DFT results

Task: estimate the DD-PBE0 on HSE06 geometries result for the P-P pair (P_In–P_In) in cubic indium(III) phosphide (No. 216) (charge +1, spin 1/2, about C1 symmetry, nucleus: In with 4 P at 2.54 to 2.67 Å, 2.55 Å from the atom with the most spin) (remark: this charge is never the stable one; the isotropic part lacks core polarization).
Answer: indium-115 isotropic HFC constant 200 MHz and ¹¹⁵In anisotropic HF coupling A_aniso (A∥ = A_iso + 2A_aniso) 10.3 MHz

Q: What does DD-PBE0 on HSE06 geometries give for an O vacancy defect (Vac_O) in indium gallium zinc oxide (No. 10) (Ga and Zn ordered in rows, charge +1, spin 1/2, on the O site with 3 In and 1 Zn at a mean 2.12 Å, about Cs symmetry, nucleus: In with 6 O at 2.15 to 2.21 Å, 5.81 Å from the atom with the most spin) (remark: this charge is never the stable one; the isotropic part lacks core polarization)?
A: The indium-115 isotropic HFC constant is 45.7 MHz and the ¹¹⁵In anisotropic HF coupling A_aniso (A∥ = A_iso + 2A_aniso) is 0.41 MHz.